the second transition state in the aqueous cleavage of the In-N bond of In(NH2)2(NH3)-NHIn(NH2)2(NH3) (a cluster model of InN) by HF2⁻, 3 further explicit waters, etchant at 1 mol/L, a path on which the metal first binds the new group; at this point: In-N breaks | ωB97M-V/SMD//B3LYP-D4 | WBI of the In–N bond to the leaving group: 0.10 | IAO partial charge of the central In: 1.49 e | net atomic charge of the leaving N from IAO population analysis: -1.05 e